Computed values

formula, space group, case, functional, remark, result
GaCrSbO6, P42nm, -, r²SCAN+U, -, vibrational free energy at 50 K 76 meV per atom; vibrational free energy at 100 K 75 meV per atom; vibrational free energy at 200 K 69 meV per atom; vibrational free energy at 298 K 56 meV per atom; vibrational free energy at 600 K -17 meV per atom; vibrational free energy at 1000 K -168 meV per atom
marcasite-type ruthenium ditelluride, Pnnm, mobile electrons, r²SCAN + SOC, "The undoped crystal's own electrons and holes change the coefficient by 10 μV/K or more up to 10¹⁹ per cm³ at 600 K and up to 10¹⁹ at 900 K, and the second set's often at heavier doping and lower temperature too. Those values, of which some even have their sign reversed, hang on the gap, and on giving electrons and holes the same relaxation time. r2SCAN usually makes a gap too narrow. HSE06 gives these bands a gap of 0.97 eV", thermopower at 300 K for a doping level of 1e+18 cm⁻³ -508 uV/K; thermopower at 300 K for a doping level of 1e+19 cm⁻³ -317 uV/K; thermopower at 300 K for a doping level of 1e+20 cm⁻³ -163 uV/K; thermopower at 300 K for a doping level of 1e+21 cm⁻³ -67 uV/K
half-Heusler HfCoSb, -, -, r2SCAN meta-GGA, signs depend on the cell's orientation, d14 -4.0 pC/N
Mg6TiO8, Fm-3m, holes, HSE06 + SOC, -, thermopower at 900 K for a doping level of 1e+18 cm⁻³ 876 uV/K; thermopower at 900 K for a doping level of 1e+19 cm⁻³ 678 uV/K; thermopower at 900 K for a doping level of 1e+20 cm⁻³ 479 uV/K; thermopower at 900 K for a doping level of 1e+21 cm⁻³ 280 uV/K
sodium hexafluoroplatinate, P321, mobile electrons, r²SCAN + SOC, "The electrons are so heavy that they may hop rather than move in bands, which the calculation assumes", thermopower at 300 K for a doping level of 1e+18 cm⁻³ -859 uV/K; thermopower at 300 K for a doping level of 1e+19 cm⁻³ -660 uV/K; thermopower at 300 K for a doping level of 1e+20 cm⁻³ -462 uV/K; thermopower at 300 K for a doping level of 1e+21 cm⁻³ -262 uV/K
orthorhombic palladium diselenide, Pbca, -, HSE06 + SOC, -, ni at 300 K 4.9e+14 cm^-3; ni at 600 K 3.3e+17 cm^-3; ni at 900 K 3.8e+18 cm^-3
YAsTe, Pnma, -, r²SCAN + SOC, "The undoped crystal's own electrons and holes change the coefficient by 10 μV/K or more up to 10²¹ per cm³ at 300 K, up to 10²¹ at 600 K and up to 10²¹ at 900 K, and the second set's often at heavier doping and lower temperature too. Those values, of which some even have their sign reversed, hang on the overlap, and on giving electrons and holes the same relaxation time. r2SCAN can close a real gap. HSE06 gives these bands no gap", ni at 300 K 3.7e+20 cm^-3; ni at 600 K 4.3e+20 cm^-3; ni at 900 K 5.2e+20 cm^-3
SrCaMgAsP, Cmc21, holes, r²SCAN + SOC, -, thermopower at 600 K for a doping level of 1e+18 cm⁻³ 578 uV/K; thermopower at 600 K for a doping level of 1e+19 cm⁻³ 382 uV/K; thermopower at 600 K for a doping level of 1e+20 cm⁻³ 206 uV/K; thermopower at 600 K for a doping level of 1e+21 cm⁻³ 84 uV/K